DFT results

CaV2O5 in Pmmn, S substituting for O (next to 1 V), 1 in 20 | r2SCAN+rVV10 (remark: not the ground state; doubtful) | computed largest spacing between adjacent energy levels near the Fermi level 0.757 eV
CdZnSeTe in P1, triclinic, neutral Te vacancy defect (VTe) (site 1 of 4), 32-site supercell | PBE0+SOC | computed largest spacing between adjacent energy levels near the Fermi level 2.043 eV | computed HOMO-LUMO gap 2.043 eV
Na₃Cu₂SbO₆ in C2/m, monoclinic | HSE06 (remark: not the ground state) | computed largest spacing between adjacent energy levels near the Fermi level 3.365 eV | computed HOMO-LUMO gap 3.365 eV | largest local spin magnetic moment μ_spin 0.746 Bohr magnetons
Bi₄Sb₂S₂Te₇, two-dimensional (2D) nanosheet | TM | computed largest spacing between adjacent energy levels near the Fermi level 0.946 eV | computed HOMO-LUMO gap 0.946 eV